crystal & case & theory & Wiberg bond index of the V–O bond to the leaving group & q_IAO(central V) [e] & IAO charge on the leaving O [e] \\
\hline
second transition state in the aqueous cleavage of the V-O bond of VO(OH)2-OVO(OH)2 (a cluster model of V2O5) by H2O2 (keeping its O-O bond) & 3 further explicit waters, etchant at 1 mol/L, a path on which the metal first binds the new group; at this point: H transfer & ωB97M-V/SMD//B3LYP-D4 & 0.47 & 1.41 & -0.76 \\
fourth intermediate in the aqueous cleavage of the V-O bond of VO(OH)2-OVO(OH)2 (a cluster model of V2O5) by H2O2 (keeping its O-O bond) & 3 further explicit waters, etchant at 1 mol/L, a path on which the metal first binds the new group; at this point: with the bond whole and a new group other than water on the metal & ωB97M-V/SMD//B3LYP-D4 & 0.49 & 1.46 & -0.79 \\